Calculated properties

harmonic transition-state theory on rev-vdW-DF2 gives the decomposition of surface-bound CHCCHCHCCH to surface-bound CHCCHCHCC and hydrogen adatom on Mo(111) (remark: this method missed its lab check on barriers) a log10 of the rate constant of the forward reaction in s⁻¹ at 200 °C of 8.4, a log10 of the rate constant of the forward reaction in s⁻¹ at 300 °C of 9.2, a log10 of the rate constant of the forward reaction in s⁻¹ at 400 °C of 9.9, a log10 of the site-normalized backward rate constant in s⁻¹ at unit coverages, 300 °C of 5.9 and a log10 of the reaction probability per incident gas molecule at 300 °C of 0.0.